Simulation summary

Within PBEsol, Hf1 O8 Ti1 Zr2 (P2) (sheared by +2.25% between the [010] and [001] axes) is found to have an elastic strain energy of 0.935 meV atom⁻¹ and a shear stress τ of 0.990 GPa. An ultrathin sheet of bismuth(III) telluride (in-plane strain: -1%, biaxial) was studied in PBEsol, where its elastic strain energy equals 1.464 meV atom⁻¹ and its mean in-plane stress (σ$_{xx}$ + σ$_{yy}$)/2 (negative in compression) equals -0.723 N/m. epsilon-FeSi (P213) (+0.5% biaxial strain in the (111) plane) was studied in CHGNet 0.3.0 (machine-learned potential), where its elastic strain energy equals 0.217 meV atom⁻¹ and its direction-averaged in-plane stress σ$_{ip}$ (positive for tension) equals 0.528 GPa. Within SevenNet-0+D3(BJ) (machine-learned potential), Bi4 Sb2 Te9 (C2/m) (-4.5% uniaxial strain parallel to [010]) is found to have an elastic strain energy of 6.410 meV atom⁻¹ and a uniaxial stress (tension positive) of -1.397 GPa. Within PBE, S1 Se1 Zn2 (P$\bar{4}$m2) (+3% equibiaxial strain in (001)) is found to have an elastic strain energy of 9.025 meV atom⁻¹ and a direction-averaged in-plane stress σ$_{ip}$ (positive for tension) of 2.238 GPa. Ge1 O4 Ti1 (Cmmm) (-1.6% equibiaxial strain in (001)) was studied in PET-OMat-S+D3(BJ) (machine-learned potential), where its elastic strain energy equals 6.000 meV atom⁻¹ and its direction-averaged in-plane stress σ$_{ip}$ (positive for tension) equals -6.189 GPa. Cr1 F5 Ga1 (Immm) ((010)-plane biaxial strain: +4.5%, cell clamped out of plane) was studied in SevenNet-0 (machine-learned potential), where its elastic strain energy equals 41.76 meV atom⁻¹ and its direction-averaged in-plane stress σ$_{ip}$ (positive for tension) equals 9.890 GPa. In4 S3 Se3 (P2/m) ((001)-plane biaxial strain: +3%, cell clamped out of plane) was studied in PBE+D3(BJ), where its elastic strain energy equals 17.28 meV atom⁻¹ and its direction-averaged in-plane stress σ$_{ip}$ (positive for tension) equals 3.588 GPa. Hg6 S2 Se3 Te1 (P3m1) (-1% equibiaxial strain in (0001)) was studied in Stillinger-Weber (force field), where its elastic strain energy equals 1.470 meV atom⁻¹ and its direction-averaged in-plane stress σ$_{ip}$ (positive for tension) equals -0.848 GPa. Within SevenNet-0 (machine-learned potential), Al5 Cu2 Ni1 Rh2 (C2/m) (+1.6% uniaxial deformation along [010], cell otherwise fixed) is found to have an elastic strain energy of 2.086 meV atom⁻¹ and a uniaxial stress (tension positive) of 2.903 GPa. Within MEAM (force field), Mn3Fe3Ni4 (P4/mmm) (+3.6% uniaxial strain along [110]) is found to have an elastic strain energy of 3.800 meV atom⁻¹ and a uniaxial stress (tension positive) of 3.021 GPa. hexagonal vanadium disilicide (-2.4% uniaxial deformation along [11$\bar{2}$0], cell otherwise fixed) was studied in r²SCAN (remark: doubtful), where its elastic strain energy equals 9.804 meV atom⁻¹. A sheet of Bi3SbTe6 (+1.2% biaxial strain in its plane) was studied in PET-OMat-S (machine-learned potential), where its elastic strain energy equals 1.860 meV atom⁻¹ and its mean in-plane stress (σ$_{xx}$ + σ$_{yy}$)/2 (negative in compression) equals 0.716 N/m. wurtzite boron nitride (+1.5% uniaxial deformation along [0001], cell otherwise fixed) was studied in PBE, where its elastic strain energy equals 4.060 meV atom⁻¹ and its uniaxial stress (tension positive) equals 14.21 GPa. Within PBE+D3(BJ), Mo1 Se8 W3 (Pmm2) ((010)-plane biaxial strain: +2%, cell clamped out of plane) is found to have an elastic strain energy of 10.67 meV atom⁻¹ and a direction-averaged in-plane stress σ$_{ip}$ (positive for tension) of 4.342 GPa. Within PET-OMat-S (machine-learned potential), InGaAl2N4 (Pm) (+2% biaxial strain in the (001) plane, other dimensions held) is found to have an elastic strain energy of 11.21 meV atom⁻¹ and a direction-averaged in-plane stress σ$_{ip}$ (positive for tension) of 7.104 GPa. Within LDA, Cd7Sn (P4/mmm) (+3% shear strain between [001] and [100]) (remark: doubtful) is found to have an elastic strain energy of -0.537 meV atom⁻¹. Nb$_{2}$CAs MAX phase (P6$_{3}$/mmc) (-1.2% equibiaxial strain in (0001)) was studied in PET-OMat-S (machine-learned potential), where its elastic strain energy equals 3.986 meV atom⁻¹ and its direction-averaged in-plane stress σ$_{ip}$ (positive for tension) equals -3.663 GPa. As1 Ga4 P2 Sb1 (Pmm2) (+2% equibiaxial strain in (100)) was studied in SevenNet-0+D3(BJ) (machine-learned potential), where its elastic strain energy equals 6.199 meV atom⁻¹ and its direction-averaged in-plane stress σ$_{ip}$ (positive for tension) equals 2.211 GPa. HfTaSi2O8 (C2/m) (-2.25% biaxial strain in the (100) plane, other dimensions held) was studied in r2SCAN+D3(BJ), where its elastic strain energy equals 16.29 meV atom⁻¹ and its direction-averaged in-plane stress σ$_{ip}$ (positive for tension) equals -9.959 GPa. Within LDA, lead zirconate titanate 50/50 (P4mm) (-2.4% equibiaxial strain in (001)) is found to have an elastic strain energy of 8.917 meV atom⁻¹ and a direction-averaged in-plane stress σ$_{ip}$ (positive for tension) of -4.165 GPa. Within MACE-MPA-0+D3(BJ) (machine-learned potential), Ga2 N1 P1 (Pm) ((100)-plane biaxial strain: +2%, cell clamped out of plane) is found to have an elastic strain energy of 6.991 meV atom⁻¹ and a direction-averaged in-plane stress σ$_{ip}$ (positive for tension) of 3.519 GPa. Cd6 Se5 Te1 (Cm) (+0.75% equibiaxial strain in (010)) was studied in Stillinger-Weber (force field), where its elastic strain energy equals 1.004 meV atom⁻¹ and its direction-averaged in-plane stress σ$_{ip}$ (positive for tension) equals 0.745 GPa. Within PET-OMat-S (machine-learned potential), C1 N2 Zr4 (I4/mmm) (+3% uniaxial strain parallel to [110]) is found to have an elastic strain energy of 9.199 meV atom⁻¹ and a uniaxial stress (tension positive) of 6.641 GPa. Within LDA, NbBr4 (C2/m) (+1.5% biaxial strain in the (100) plane) is found to have an elastic strain energy of 1.998 meV atom⁻¹ and a direction-averaged in-plane stress σ$_{ip}$ (positive for tension) of 0.798 GPa. Within MACE-MPA-0 (machine-learned potential), rock-salt CdS (Fm-3m) (+1.5% biaxial strain in the (001) plane) is found to have an elastic strain energy of 3.225 meV atom⁻¹ and a direction-averaged in-plane stress σ$_{ip}$ (positive for tension) of 1.587 GPa. Within PET-MAD-S 1.6 (machine-learned potential), Mo2 Ta2 W1 (C2/m) (+1% equibiaxial strain in (001)) is found to have an elastic strain energy of 3.008 meV atom⁻¹ and a direction-averaged in-plane stress σ$_{ip}$ (positive for tension) of 2.905 GPa. TaNbC (P3m1) (-1.5% biaxial strain in the (11-20) plane) was studied in SevenNet-l3i5 (machine-learned potential), where its elastic strain energy equals 8.724 meV atom⁻¹ and its direction-averaged in-plane stress σ$_{ip}$ (positive for tension) equals -6.638 GPa. Within LDA, Al4 S1 Se2 Te1 (P3m1) (+1.5% equibiaxial strain in (0001)) is found to have an elastic strain energy of 3.907 meV atom⁻¹ and a direction-averaged in-plane stress σ$_{ip}$ (positive for tension) of 1.636 GPa. Al4SbAs3 (P-43m) (+1.5% biaxial strain in the (001) plane) was studied in PBEsol, where its elastic strain energy equals 3.224 meV atom⁻¹ and its direction-averaged in-plane stress σ$_{ip}$ (positive for tension) equals 1.411 GPa. Mo3 S5 Se3 W1 (Pm) (sheared by +4.5% between the [010] and [001] axes) was studied in PET-OMat-S+D3(BJ) (machine-learned potential), where its elastic strain energy equals 1.704 meV atom⁻¹ and its shear stress τ equals 0.605 GPa. Within optB88-vdW, an ultrathin sheet of S2 Se2 Sn1 Zr1 (+1% uniaxial strain along the shortest lattice vector) (remark: doubtful: this method may have relaxed the cell to another structure than the given one) is found to have an elastic strain energy of 0.335 meV atom⁻¹.